DFT results

Task: estimate the r2SCAN meta-GGA result for MgSnF$_{6}$ (space group P4/mmm) (P4/mmm order with 33% unlike pairs).
Answer: atomic volume 16.0 Å³/atom